Computed values

Within r2SCAN+rVV10, the (0001) Pb₂CdI₆ surface (space group P3̄1m) is found to have an ionization potential of 6.5 eV.
the (101) BaCaSi surface (space group Pnma) was studied in DFT (PBE), where its ionization potential equals 2.4 eV.
the (100) CsPaO₃ surface (space group Pm3̄m) was studied in r2SCAN+rVV10, where its ionization potential equals 4.3 eV.